Computed values

We ran r²SCAN on orthorhombic Y3Au2Zn2Si4 [Immm] and found that its resistivity times mean free path along worst axis is 23.4 ×10⁻¹⁶ Ω m².
When monoclinic Ba2Pd2Al3 [C2/m] is calculated with r²SCAN, the resistivity times mean free path along worst axis is 30.1 ×10⁻¹⁶ Ω m².
We ran r²SCAN on tetragonal YZrGe [P4/nmm] and found that its resistivity times mean free path along worst axis is 44.4 ×10⁻¹⁶ Ω m².
We ran r²SCAN on Y5MgRu4 [P4/mmm] and found that its resistivity times mean free path along worst axis is 12.9 ×10⁻¹⁶ Ω m².